DFT results

monoclinic Na2FeCr3O8 (C2/m, monoclinic); PBE+U; max. atomic spin moment m_s: 4.270 Bohr magnetons